First-principles data

PBEsol run on YTiGe (P4/nmm), (100) surface, 4.0 Å film finished: E_vac − E_F = 3.2 eV
PBE run on HfSnTe8Zr2 (P2/m), 2D form, 2-layer-thick film finished: E_vac − E_F = 5.0 eV
PBE run on PtSeTe (P3m1), sheet, 3 layers (remark: doubtful) finished: E_vac − E_F = 5.1 eV
PBE run on (0001) AlCoW surface (P3112), t_film = 6.4 Å finished: E_vac − E_F = 4.6 eV
HSE06 run on HSn3, 2D form, H → Cl in the outermost H layer finished: E_vac − E_F = 6.5 eV
PBEsol run on (010) ordered Zr0.5Ti0.5Si2 surface (Amm2), t_film = 3.6 Å finished: E_vac − E_F = 4.4 eV
PBE run on copper, (110) thin film, approximately 10 Å thick, with Fe on the outermost Cu sites finished: E_vac − E_F = 4.0 eV
PBEsol run on tin antimonide, (001) thin film, approximately 9 Å thick, with Y on the outermost Sn sites finished: E_vac − E_F = 4.2 eV
PBEsol run on (10-10) anti-CdI2-type tantalum hemicarbide surface, t_film = 13.4 Å finished: E_vac − E_F = 3.7 eV
LDA run on S2Se2SnZr (Pm), 2D form, 2-layer-thick film (remark: doubtful) finished: E_vac − E_F = 6.5 eV
LDA run on Ga3SbS4 (I4/mmm), (100) surface, 13.5 Å film finished: E_vac − E_F = 4.4 eV
PBE run on (0001) 4H hexagonal silver surface, t_film = 4.8 Å finished: E_vac − E_F = 4.6 eV [measured: Ag (Fm-3m): work function 4.74 eV]
PBEsol run on (110) AgPbSn surface (Fmmm), t_film = 7.4 Å finished: E_vac − E_F = 4.0 eV
PBEsol run on KCuMnS2 (I-4m2), (100) surface, 5.8 Å film finished: E_vac − E_F = 3.8 eV
WC run on (010) Cs4FN surface (C2/m), t_film = 6.8 Å (remark: doubtful: the pseudopotential, basis or grid may have caused an error) finished: E_vac − E_F = 0.4 eV
PBEsol run on (101) Pb2Rh surface (I4/mcm), t_film = 11.0 Å finished: E_vac − E_F = 4.1 eV